Relaxed structures from a DFT study of Bi on Si's site at the Frank partial of vacancy type in Si (Fd-3m)

They can include metastable forms and reference structures, such as a clean host or a free molecule. Learned potentials proposed many of the starting structures, and made any amorphous part.

The defect in the dipole's cell (BiSi615, charge -1), relaxed in r2SCAN:
616
Lattice="21.269 -20.057 -2.2998 19.0102 20.057 1.6686 0 0 15.3992" pbc="T T T"
Si 34.041 -6.04 -0.581
Si 34.059 -3.645 -0.596
Si 29.589 -3.134 -0.586
Si 36.294 -2.783 -0.613
Si 31.866 -7.044 -0.547
Si 23.003 -13.385 -0.358
Si 23.033 -11.033 -0.363
Si 29.716 -10.591 -0.443
Si 25.26 -10.161 -0.393
Si 25.294 -7.803 -0.395
Si 20.735 -7.303 -0.359
Si 27.484 -6.796 -0.433
Si 20.724 -4.996 -0.357
Si 27.519 -4.42 -0.423
Si 22.924 -4.221 -0.369
Si 18.586 -1.137 -0.373
Si 18.449 -17.276 -0.329
Si 20.721 -16.523 -0.339
Si 20.748 -14.174 -0.336
Si 16.191 -13.325 -0.296
Si 16.202 -10.964 -0.291
Si 18.483 -10.344 -0.327
Si 18.496 -8.026 -0.336
Si 14.018 -6.887 -0.292
Si 14.034 -4.553 -0.33
Si 16.339 -4.173 -0.346
Si 22.709 -1.943 -0.324
Si 24.809 -1.116 -0.28
Si 11.76 -9.723 -0.193
Si 11.729 -7.334 -0.162
Si 24.681 1.147 -0.2
Si 7.362 -6.058 -0.083
Si 7.396 -3.639 -0.04
Si 9.664 -2.889 -0.047
Si 2.83 -0.381 0.048
Si 7.316 0.438 0.133
Si 9.549 -0.349 0.241
Si 30.84 0.337 1.143
Si 33.061 -0.426 1.222
Si 30.757 -3.882 1.336
Si 32.936 -2.851 1.33
Si 13.171 -1.371 1.275
Si 39.718 -0.377 1.314
Si 37.474 0.397 1.296
Si 30.722 -6.309 1.377
Si 15.448 -1.14 1.431
Si 30.637 2.89 1.397
Si 32.898 3.653 1.376
Si 32.927 6.071 1.413
Si 26.371 -13.256 1.54
Si 26.401 -10.882 1.527
Si 28.577 -9.875 1.488
Si 28.621 -7.487 1.482
Si 24.114 -7.162 1.538
Si 26.299 -3.931 1.526
Si 15.417 1.126 1.528
Si 28.555 7.344 1.49
Si 28.522 9.733 1.519
Si 21.869 -17.286 1.583
Si 24.125 -16.49 1.574
Si 17.325 -14.127 1.621
Si 24.146 -14.127 1.565
Si 19.601 -13.427 1.594
Si 19.624 -11.09 1.593
Si 21.876 -10.326 1.566
Si 15.111 -10.099 1.642
Si 21.89 -7.996 1.563
Si 15.107 -7.755 1.627
Si 17.397 -7.244 1.592
Si 17.417 -4.946 1.58
Si 24.106 -4.841 1.552
Si 19.636 -4.227 1.573
Si 12.965 -3.66 1.594
Si 19.602 -1.92 1.561
Si 21.746 -1.15 1.619
Si 17.523 1.949 1.597
Si 23.94 4.188 1.648
Si 26.244 4.573 1.641
Si 26.263 6.906 1.609
Si 21.783 8.039 1.65
Si 21.8 10.357 1.648
Si 24.081 10.98 1.613
Si 24.097 13.341 1.625
Si 12.838 -10.653 1.715
Si 25.866 -1.694 1.675
Si 21.681 1.151 1.671
Si 17.351 4.229 1.674
Si 12.769 4.427 1.738
Si 19.552 5.006 1.662
Si 19.543 7.313 1.672
Si 14.988 7.814 1.713
Si 15.021 10.173 1.718
Si 17.25 11.046 1.687
Si 17.283 13.399 1.688
Si 19.539 14.188 1.665
Si 19.572 16.538 1.674
Si 21.844 17.292 1.664
Si 8.415 -7.004 1.826
Si 10.659 -6.375 1.788
Si 10.661 -3.955 1.836
Bi 27.808 0.105 1.818
Si 23.823 1.919 1.766
Si 12.798 6.805 1.755
Si 10.565 10.61 1.773
Si 3.982 -3.553 1.913
Si 6.252 -2.805 1.901
Si 3.999 2.8 1.948
Si 10.691 3.149 1.934
Si 6.232 3.662 1.937
Si 6.243 6.056 1.912
Si 8.417 7.061 1.879
Si 6.2 -0.391 2.031
Si 3.966 0.407 1.984
Si 10.564 0.681 2.22
Si 30.096 -0.786 3.111
Si 12.598 -0.123 3.142
Si 36.297 -2.781 3.24
Si 36.356 -0.388 3.223
Si 34.128 0.404 3.185
Si 31.864 -7.042 3.302
Si 34.042 -6.035 3.271
Si 34.065 -3.643 3.253
Si 29.656 -3.157 3.281
Si 34.045 2.818 3.287
Si 36.312 3.567 3.273
Si 29.717 -10.593 3.405
Si 27.482 -6.792 3.418
Si 27.531 -4.414 3.432
Si 16.444 -1.903 3.376
Si 14.21 1.583 3.448
Si 29.637 3.968 3.351
Si 29.627 6.389 3.391
Si 31.872 7.016 3.354
Si 18.453 -17.275 3.525
Si 20.722 -16.523 3.512
Si 20.749 -14.174 3.515
Si 23.002 -13.385 3.493
Si 23.032 -11.035 3.486
Si 18.485 -10.342 3.524
Si 25.26 -10.162 3.457
Si 18.498 -8.024 3.515
Si 25.296 -7.804 3.455
Si 20.737 -7.3 3.494
Si 20.729 -4.992 3.496
Si 14.034 -4.553 3.52
Si 16.339 -4.173 3.504
Si 22.93 -4.216 3.489
Si 18.585 -1.138 3.476
Si 18.526 1.163 3.526
Si 25.173 7.775 3.538
Si 25.172 10.118 3.53
Si 27.447 10.665 3.462
Si 16.193 -13.323 3.554
Si 16.204 -10.961 3.559
Si 14.018 -6.887 3.558
Si 22.73 -1.936 3.563
Si 24.836 -1.117 3.647
Si 20.666 1.935 3.585
Si 27.328 3.693 3.572
Si 13.967 3.87 3.637
Si 20.645 4.241 3.582
Si 16.155 4.823 3.61
Si 22.864 4.96 3.576
Si 16.154 7.151 3.629
Si 22.885 7.259 3.57
Si 18.381 7.997 3.602
Si 18.401 10.33 3.606
Si 13.879 10.895 3.648
Si 20.656 11.099 3.579
Si 13.91 13.272 3.642
Si 20.685 13.438 3.584
Si 16.138 14.143 3.616
Si 22.962 14.141 3.559
Si 16.166 16.506 3.612
Si 18.423 17.303 3.602
Si 11.761 -9.721 3.657
Si 11.729 -7.333 3.688
Si 24.846 1.148 3.699
Si 11.661 7.502 3.692
Si 11.701 9.891 3.691
Si 7.361 -6.057 3.767
Si 7.395 -3.638 3.809
Si 9.663 -2.888 3.803
Si 9.557 6.327 3.802
Si 2.829 -0.381 3.898
Si 0.585 0.394 3.878
Si 7.367 2.875 3.865
Si 9.544 3.896 3.851
Si 7.313 0.438 3.981
Si 27.106 1.425 3.977
Si 9.546 -0.349 4.088
Si 30.839 0.365 5.047
Si 13.171 -1.372 5.123
Si 33.048 -0.423 5.109
Si 30.727 -6.327 5.238
Si 30.772 -3.908 5.204
Si 32.935 -2.856 5.176
Si 39.728 -0.378 5.17
Si 37.49 0.398 5.156
Si 30.644 2.908 5.239
Si 32.909 3.656 5.231
Si 28.577 -9.878 5.335
Si 28.619 -7.492 5.33
Si 15.448 -1.139 5.28
Si 32.93 6.073 5.265
Si 28.556 7.346 5.34
Si 21.871 -17.288 5.435
Si 24.126 -16.49 5.424
Si 24.147 -14.128 5.414
Si 19.604 -13.421 5.445
Si 26.372 -13.258 5.389
Si 19.63 -11.083 5.444
Si 26.401 -10.883 5.376
Si 21.883 -10.315 5.416
Si 21.903 -7.982 5.413
Si 17.396 -7.246 5.443
Si 24.131 -7.138 5.387
Si 17.415 -4.948 5.43
Si 24.131 -4.81 5.401
Si 19.633 -4.23 5.423
Si 26.323 -3.863 5.375
Si 12.964 -3.66 5.443
Si 19.586 -1.924 5.415
Si 15.416 1.127 5.378
Si 17.522 1.95 5.446
Si 28.524 9.734 5.37
Si 17.328 -14.122 5.472
Si 15.11 -10.1 5.492
Si 15.106 -7.756 5.478
Si 21.724 -1.151 5.48
Si 21.683 1.15 5.514
Si 17.35 4.23 5.523
Si 23.944 4.181 5.497
Si 26.248 4.578 5.49
Si 19.551 5.007 5.511
Si 26.263 6.91 5.459
Si 19.543 7.314 5.521
Si 21.783 8.039 5.499
Si 21.799 10.358 5.497
Si 17.249 11.047 5.535
Si 24.081 10.98 5.463
Si 24.096 13.342 5.475
Si 17.282 13.4 5.536
Si 19.538 14.189 5.514
Si 19.571 16.539 5.524
Si 21.843 17.293 5.513
Si 12.837 -10.653 5.565
Si 10.658 -6.374 5.637
Si 26.085 -1.574 5.553
Si 23.829 1.909 5.601
Si 12.767 4.428 5.586
Si 12.796 6.806 5.603
Si 14.985 7.814 5.561
Si 15.02 10.174 5.566
Si 10.561 10.609 5.621
Si 8.415 -7.003 5.675
Si 10.661 -3.955 5.686
Si 8.417 7.06 5.728
Si 3.981 -3.55 5.762
Si 6.252 -2.803 5.752
Si 3.965 0.406 5.835
Si 3.999 2.799 5.798
Si 10.687 3.148 5.781
Si 6.231 3.66 5.787
Si 6.242 6.053 5.761
Si 6.2 -0.39 5.881
Si 27.721 0.11 5.877
Si 10.558 0.681 6.068
Si 29.744 -0.683 6.847
Si 12.591 -0.123 6.989
Si 34.147 0.413 7.044
Si 34.044 -6.043 7.121
Si 34.065 -3.647 7.102
Si 29.605 -3.155 7.106
Si 36.3 -2.785 7.094
Si 36.366 -0.393 7.077
Si 34.05 2.825 7.143
Si 36.316 3.572 7.125
Si 31.871 -7.053 7.158
Si 16.438 -1.903 7.227
Si 29.629 3.967 7.198
Si 29.627 6.387 7.242
Si 31.871 7.016 7.204
Si 23.003 -13.384 7.342
Si 23.034 -11.032 7.336
Si 29.717 -10.592 7.254
Si 25.261 -10.16 7.306
Si 25.296 -7.801 7.305
Si 20.74 -7.299 7.342
Si 27.485 -6.796 7.267
Si 20.73 -4.992 7.344
Si 27.521 -4.419 7.279
Si 22.932 -4.216 7.335
Si 18.578 -1.137 7.329
Si 14.2 1.584 7.293
Si 27.446 10.666 7.312
Si 18.453 -17.277 7.374
Si 20.723 -16.523 7.363
Si 20.749 -14.173 7.365
Si 16.19 -13.324 7.404
Si 16.202 -10.962 7.409
Si 18.484 -10.343 7.373
Si 18.5 -8.024 7.364
Si 14.017 -6.887 7.408
Si 14.032 -4.553 7.37
Si 16.337 -4.173 7.354
Si 22.752 -1.936 7.397
Si 18.528 1.163 7.372
Si 20.67 1.936 7.429
Si 27.321 3.672 7.409
Si 20.645 4.243 7.431
Si 22.865 4.958 7.422
Si 22.884 7.257 7.418
Si 25.172 7.776 7.387
Si 18.378 8 7.449
Si 25.171 10.119 7.379
Si 20.655 11.101 7.427
Si 20.684 13.44 7.433
Si 22.96 14.145 7.406
Si 11.76 -9.721 7.507
Si 11.728 -7.333 7.537
Si 24.863 -1.114 7.464
Si 24.828 1.152 7.547
Si 13.964 3.872 7.485
Si 16.153 4.825 7.457
Si 16.151 7.153 7.477
Si 11.662 7.501 7.541
Si 11.701 9.891 7.538
Si 18.4 10.332 7.454
Si 13.88 10.894 7.498
Si 13.912 13.27 7.49
Si 16.139 14.141 7.466
Si 16.168 16.504 7.464
Si 18.425 17.302 7.455
Si 7.361 -6.057 7.617
Si 7.395 -3.639 7.659
Si 9.663 -2.889 7.652
Si 0.59 0.393 7.733
Si 27.108 1.381 7.718
Si 7.367 2.875 7.715
Si 9.546 3.896 7.701
Si 9.559 6.327 7.651
Si 2.833 -0.381 7.752
Si 7.314 0.439 7.831
Si 9.547 -0.349 7.939
Si 30.752 0.36 8.819
Si 32.992 -0.422 8.919
Si 30.747 -3.886 9.041
Si 32.927 -2.859 9.023
Si 13.163 -1.371 8.973
Si 39.728 -0.379 9.023
Si 37.488 0.396 9.009
Si 30.728 -6.314 9.081
Si 15.438 -1.139 9.127
Si 30.628 2.901 9.084
Si 32.896 3.655 9.078
Si 32.925 6.072 9.115
Si 26.375 -13.254 9.239
Si 26.403 -10.878 9.226
Si 28.581 -9.875 9.186
Si 28.622 -7.485 9.181
Si 24.13 -7.136 9.237
Si 26.32 -3.857 9.226
Si 15.405 1.127 9.219
Si 28.554 7.346 9.189
Si 28.522 9.735 9.219
Si 21.873 -17.286 9.283
Si 24.129 -16.488 9.274
Si 17.324 -14.126 9.321
Si 24.149 -14.125 9.264
Si 19.601 -13.423 9.294
Si 19.628 -11.084 9.293
Si 21.882 -10.315 9.266
Si 15.11 -10.1 9.341
Si 21.902 -7.982 9.263
Si 15.107 -7.756 9.327
Si 17.396 -7.245 9.292
Si 17.415 -4.947 9.279
Si 24.129 -4.808 9.25
Si 19.634 -4.229 9.271
Si 12.962 -3.66 9.293
Si 19.6 -1.922 9.258
Si 21.743 -1.151 9.316
Si 17.508 1.953 9.283
Si 23.941 4.184 9.347
Si 26.248 4.568 9.329
Si 26.263 6.904 9.302
Si 21.779 8.041 9.344
Si 21.798 10.36 9.345
Si 24.078 10.99 9.306
Si 24.094 13.348 9.321
Si 12.836 -10.652 9.414
Si 26.07 -1.569 9.394
Si 21.682 1.15 9.359
Si 17.347 4.232 9.37
Si 12.768 4.428 9.436
Si 19.548 5.011 9.357
Si 19.539 7.317 9.368
Si 14.987 7.814 9.412
Si 15.021 10.173 9.416
Si 17.25 11.046 9.386
Si 17.283 13.398 9.387
Si 19.539 14.188 9.365
Si 19.573 16.538 9.376
Si 21.845 17.292 9.366
Si 8.415 -7.003 9.526
Si 10.658 -6.374 9.487
Si 10.66 -3.955 9.536
Si 23.824 1.913 9.45
Si 12.797 6.806 9.453
Si 10.569 10.603 9.474
Si 3.983 -3.552 9.614
Si 6.253 -2.805 9.601
Si 4.002 2.799 9.648
Si 10.69 3.149 9.632
Si 6.234 3.661 9.637
Si 6.244 6.055 9.611
Si 8.419 7.06 9.578
Si 6.204 -0.391 9.732
Si 27.69 0.136 9.696
Si 3.971 0.406 9.686
Si 10.563 0.682 9.919
Si 29.716 -0.662 10.678
Si 12.597 -0.123 10.843
Si 36.291 -2.785 10.939
Si 36.332 -0.391 10.914
Si 34.092 0.403 10.872
Si 31.865 -7.045 11.005
Si 34.042 -6.039 10.971
Si 34.056 -3.645 10.952
Si 29.599 -3.129 10.956
Si 34.038 2.817 10.986
Si 36.309 3.567 10.972
Si 29.623 3.968 11.046
Si 29.718 -10.594 11.105
Si 27.487 -6.788 11.118
Si 27.516 -4.409 11.13
Si 16.434 -1.904 11.07
Si 14.21 1.584 11.147
Si 29.624 6.388 11.091
Si 31.868 7.018 11.054
Si 18.451 -17.276 11.221
Si 20.722 -16.522 11.21
Si 20.749 -14.172 11.214
Si 23.004 -13.382 11.192
Si 23.035 -11.03 11.186
Si 18.483 -10.344 11.223
Si 25.263 -10.156 11.156
Si 18.498 -8.025 11.213
Si 25.297 -7.796 11.156
Si 20.738 -7.3 11.191
Si 20.728 -4.993 11.193
Si 14.031 -4.554 11.219
Si 16.336 -4.174 11.202
Si 22.929 -4.216 11.183
Si 22.746 -1.937 11.244
Si 18.573 -1.137 11.165
Si 18.501 1.163 11.208
Si 25.163 7.795 11.217
Si 25.168 10.132 11.219
Si 27.446 10.666 11.162
Si 16.187 -13.326 11.253
Si 16.201 -10.964 11.258
Si 14.016 -6.887 11.257
Si 24.854 -1.113 11.309
Si 20.634 1.94 11.253
Si 27.314 3.68 11.255
Si 13.966 3.871 11.336
Si 20.639 4.246 11.276
Si 16.155 4.823 11.309
Si 22.858 4.965 11.268
Si 16.153 7.15 11.328
Si 22.879 7.264 11.264
Si 18.38 7.997 11.301
Si 18.401 10.33 11.305
Si 13.882 10.892 11.349
Si 20.656 11.099 11.277
Si 13.913 13.269 11.343
Si 20.685 13.437 11.284
Si 16.141 14.14 11.318
Si 22.962 14.142 11.259
Si 16.169 16.503 11.316
Si 18.426 17.301 11.306
Si 11.76 -9.721 11.356
Si 11.727 -7.333 11.387
Si 24.813 1.153 11.397
Si 11.664 7.498 11.394
Si 11.703 9.887 11.392
Si 7.362 -6.057 11.467
Si 7.396 -3.638 11.509
Si 9.664 -2.888 11.503
Si 27.091 1.391 11.548
Si 9.559 6.326 11.502
Si 2.837 -0.382 11.6
Si 0.597 0.394 11.58
Si 7.369 2.875 11.565
Si 9.547 3.896 11.551
Si 7.317 0.438 11.682
Si 9.55 -0.349 11.79
Si 30.728 0.352 12.674
Si 13.172 -1.371 12.825
Si 32.973 -0.423 12.773
Si 37.483 0.397 12.841
Si 30.726 -6.307 12.931
Si 30.738 -3.876 12.891
Si 32.92 -2.86 12.876
Si 39.724 -0.379 12.86
Si 30.621 2.894 12.931
Si 32.891 3.65 12.926
Si 28.581 -9.875 13.036
Si 28.622 -7.487 13.03
Si 15.45 -1.139 12.98
Si 32.922 6.069 12.962
Si 28.552 7.343 13.041
Si 21.87 -17.287 13.132
Si 24.126 -16.489 13.123
Si 24.147 -14.126 13.113
Si 19.602 -13.422 13.143
Si 26.374 -13.255 13.088
Si 19.628 -11.083 13.142
Si 26.403 -10.879 13.076
Si 21.882 -10.315 13.115
Si 21.901 -7.982 13.112
Si 17.393 -7.248 13.141
Si 24.129 -7.137 13.087
Si 17.412 -4.95 13.128
Si 24.125 -4.808 13.098
Si 19.629 -4.232 13.12
Si 26.315 -3.853 13.078
Si 12.965 -3.659 13.143
Si 19.577 -1.926 13.099
Si 21.712 -1.15 13.149
Si 15.419 1.127 13.077
Si 17.525 1.95 13.145
Si 26.23 4.625 13.144
Si 26.249 6.944 13.132
Si 28.523 9.732 13.071
Si 17.326 -14.124 13.169
Si 15.108 -10.102 13.191
Si 15.104 -7.758 13.176
Si 26.074 -1.56 13.234
Si 21.618 1.15 13.184
Si 17.35 4.229 13.223
Si 23.932 4.193 13.193
Si 19.551 5.006 13.21
Si 19.542 7.313 13.22
Si 21.782 8.039 13.197
Si 21.799 10.358 13.197
Si 17.251 11.045 13.237
Si 24.081 10.98 13.162
Si 24.096 13.341 13.175
Si 17.285 13.397 13.238
Si 19.54 14.187 13.215
Si 19.575 16.537 13.225
Si 21.846 17.292 13.215
Si 12.834 -10.655 13.263
Si 10.659 -6.375 13.337
Si 23.743 1.925 13.257
Si 12.769 4.425 13.288
Si 12.798 6.803 13.305
Si 14.988 7.811 13.263
Si 15.022 10.171 13.268
Si 10.564 10.606 13.323
Si 8.415 -7.003 13.375
Si 10.662 -3.956 13.386
Si 8.419 7.059 13.428
Si 3.983 -3.553 13.464
Si 6.253 -2.804 13.452
Si 27.699 0.145 13.499
Si 3.97 0.407 13.536
Si 4.002 2.8 13.498
Si 10.69 3.148 13.483
Si 6.234 3.661 13.487
Si 6.244 6.054 13.461
Si 6.204 -0.391 13.583
Si 10.563 0.681 13.771
Si 29.713 -0.653 14.573
Si 12.598 -0.122 14.693
Si 34.123 0.413 14.703
Si 36.349 -0.39 14.751
Si 34.043 2.824 14.832
Si 36.311 3.571 14.82
Si 16.445 -1.903 14.926
Si 29.626 3.951 14.902
Si 29.626 6.377 14.944
Si 31.868 7.014 14.903
Si 14.211 1.583 14.998
Si 27.446 10.666 15.011
Si 18.527 1.163 15.076
Si 26.891 1.553 15.126
Si 20.668 1.935 15.133
Si 27.296 3.789 15.064
Si 20.643 4.241 15.131
Si 22.861 4.962 15.123
Si 22.883 7.261 15.119
Si 25.172 7.774 15.085
Si 25.171 10.117 15.08
Si 20.657 11.098 15.128
Si 20.686 13.437 15.135
Si 22.962 14.141 15.109
Si 13.967 3.87 15.187
Si 16.156 4.822 15.159
Si 16.154 7.15 15.179
Si 11.663 7.5 15.242
Si 18.381 7.997 15.152
Si 11.702 9.89 15.241
Si 18.402 10.329 15.156
Si 13.881 10.893 15.198
Si 13.912 13.269 15.191
Si 16.14 14.14 15.165
Si 16.166 16.504 15.162
Si 18.424 17.301 15.152
Si 0.585 0.394 15.427
Si 7.367 2.875 15.415
Si 9.547 3.896 15.402
Si 9.559 6.327 15.353
